ZnB12H12 (P-1) | r2SCAN+rVV10 | average volume per atom 9.0 Å³/atom
Cu3GeSeS3 (Cm) | DFT-r2SCAN | reflectance at 450 nm 20 % | reflectance at 550 nm 25 % | reflectance at 633 nm 23 % | reflectance at 650 nm 22 %